DFT results

Calculations on an O atom (neighbours Zn at 2.05 Å (which has 4 O), In at 2.16 Å (5 O), In at 2.32 Å (5 O), In at 2.32 Å (5 O)) in amorphous In-Ga-Zn oxide (In:Ga:Zn = 2:1:2) (defect-free, quenched sample 1) with r2SCAN ΔSCF (remark: not checked against measurements; a learned potential made the glass) yield a core-electron binding energy shift ΔCEBE of O 1s from the O mean in the defect-free film of -0.57 eV.